We ran LAK on AlB2-type B₂Ho and found that its a is 3.297 Å and its unit-cell parameter c is 3.849 Å. As measured, it has a = 3.273 Å (AlB2 type). When hcp Re [P63/mmc] is calculated with PBE0, the a is 2.750 Å and the unit-cell parameter c is 4.445 Å. Measurements on it find a = 2.761, c = 4.458 Å (hcp, 298 K, average of several determinations).